1. TaSiC₂ in #115, neutral vacant Si site (VSi), supercell size: 32 atoms: rev-vdW-DF2 average DOS within approximately ±0.4 eV of the Fermi level 0.327 states/eV per atom
2. Sr₂Zn₄InAl₃ in #21, Ga atom occupying a Zn lattice site (GaZn) (site 2 of 3), 1 in every 12 substituted: r²SCAN lattice parameter a 6.180 angstrom, b 6.187 angstrom, lattice parameter c 11.20 angstrom, average distance from the dopant site to its 4 nearest neighbors 2.625 angstrom, relative change in volume per atom 0.090 %